DFT results

Within HSE06 on r2SCAN geometries, an O atom (bonded to 2 In and 1 Ga; 3.49 Å from the defect) at an O vacancy holding one H (charge -1; as H on metal; the missing O was bonded to 2 In and 2 Zn; nearest metals Zn at 1.5 Å, Zn at 2.1 Å, In at 2.5 Å, In at 2.5 Å and In at 2.9 Å) in amorphous In-Ga-Zn oxide (In:Ga:Zn = 2:1:1) (remark: such values missed their lab check; a learned potential made the glass; it may ionize in a larger cell; metals trap two of the electrons, and in HSE06 such forms are almost never as stable as charge +1; includes a lasting rearrangement of the glass) is found to have a quadrupole coupling C_Q of ¹⁷O of 5.08 MHz.
An O atom (bonded to 1 Ga and 3 Zn at 1.97 to 2.05 Å) in amorphous In-Ga-Zn-O (In:Ga:Zn = 1:1:2) (defect-free, melt-quenched sample 5) was studied in r2SCAN with semicore states (remark: such values missed their lab check; a learned potential made the glass), where its quadrupole coupling C_Q of ¹⁷O equals -3.08 MHz.
The reaction Hf(NEtMe)4 → HfC12H32N4(H)* (in which the surface's O-H bond parts, with what it took from the surface in brackets; Hf(NEtMe)4 = tetrakis(ethylmethylamido)hafnium) at a full inhibitor layer of acetylacetone (enol) (bound by Hacac + OH* → C5H7O2* + H2O; 3.3 per nm²) on a-HfO2 with a surface OH coverage of 6.7 per nm² (A = 1.19 nm² per cell) was studied in r2SCAN+rVV10 (remark: not checked against measurements; one patch of a glass that a learned potential made), where its transition-state energy (relative to the separated reactants) equals 0.60 eV and its shift of the transition-state energy by the inhibitor (inhibited less uninhibited surface, each at its best site) equals 2.22 eV.
atomic O adsorbed on fluorinated wurtzite ZnO(0001), with 5.6 bridging F per nm² (surface concentration 0.92E14 cm-2) was studied in r2SCAN+rVV10 (remark: not checked against measurements; the slab has an unscreened polarization field; a bond of the surface opens), where its adsorption energy (negative if bound) equals -2.09 eV and its adsorption energy (against half a free O2 molecule) equals 0.74 eV.
initially bare Rh(111), after adsorbing 16.1 H per nm² (0.75 nm² cell) was studied in r2SCAN+rVV10 (remark: from a provisional projection; r2SCAN+rVV10's magnetism here may be an artefact), where its mean ICOHP of the intact back bonds to Rh before the modification (surface Rh bonded to 3 H of the added atoms) equals -1.27 eV and its mean ICOHP of the intact back bonds to Rh after the modification (surface Rh bonded to 3 H of the added atoms) equals -1.08 eV.
Within ωB97M-V//ωB97X-D3(BJ), the gas-phase electron–NiCl(NH2) collision process yielding the Ni(NH2)⁺ fragment ion, a neutral Cl atom and 2 free electrons (remark: not checked against measurements) is found to have a thermochemical threshold energy at 0 K of 11.78 eV.
Within r2SCAN+rVV10, a 5-layer stack of BN in Ab Ba Cb Ba Ab stacking (stacking notation starts at the bottom, capitals mark anions) (remark: not checked against measurements) is found to have an interlayer binding energy (per interface) of 21.43 meV/Å², an electrostatic potential step (vacuum above minus below) of 0.0 mV and an out-of-plane 2D polarization (positive upward) of 0.000 pC/m.
gas-phase NH3 elimination from ZrF4(NH3)⁻ yielding ZrF4⁻ was studied in ωB97M-V//ωB97X-D3(BJ) (remark: not checked against measurements; the ion is at best metastable; a dipole-bound anion wouldn't show in this basis), where its dissociation energy at 0 K equals 0.32 eV.